Simulation summary

Crystal; Symmetry; System; Method; Hole mobility calculated with full matrix elements [cm²/(V s)]
SiP; P4₂/m; carriers: holes; full matrix elements in PBEsol, on HSE06's bands; 460
CdZnTe₂; P4̄m2; carriers: holes; full matrix elements in PBEsol, on HSE06's bands; 160
ZnGa₂GeAs₄; I4̄2m; carriers: both; full matrix elements in PBEsol, on HSE06's bands; 600
CaSnTe2; P4/nmm; carriers: holes; full matrix elements in PBEsol, on HSE06's bands; 530
β-GaS; P63/mmc; -; full matrix elements in PBEsol, on HSE06's bands; 57
HfBr₂; P6₃/mmc; carriers: holes; full matrix elements in PBEsol, on HSE06's bands; 880
chalcopyrite CuBSe₂; I4̄2d; -; full matrix elements in PBEsol, on HSE06's bands; 760
zinc-blende BeSe; -; carriers: holes; full matrix elements in PBEsol, on HSE06's bands; 260
WTe₂; P6₃/mmc; carriers: holes; full matrix elements in PBEsol, on HSE06's bands; 280